{"formula": "K2BeSi4O10", "sg": "P21/c", "xc": "r²SCAN", "formation energy [eV atom⁻¹]": -2.91}
{"formula": "BaRe2O8·H2O", "sg": "#2", "xc": "r²SCAN", "formation energy [eV atom⁻¹]": -1.96}
{"formula": "K2CaMnI6", "sg": "#148", "xc": "r2SCAN+U+rVV10", "formation energy [eV atom⁻¹]": -1.44}
{"formula": "C4H8N10O6", "sg": "#14", "xc": "r2SCAN+rVV10", "formation energy [eV atom⁻¹]": -0.27}
{"formula": "SrIrZnSn", "sg": "R3m", "xc": "r²SCAN", "formation energy [eV atom⁻¹]": -0.46}
{"formula": "La3Cu3Zn", "sg": "#63", "xc": "r²SCAN", "formation energy [eV atom⁻¹]": -0.20}
{"formula": "Hf2MoCu", "sg": "#123", "xc": "r²SCAN", "formation energy [eV atom⁻¹]": -0.12}
{"formula": "Ra2AcAg5S6", "sg": "#12", "xc": "r2SCAN+rVV10", "formation energy [eV atom⁻¹]": -1.23}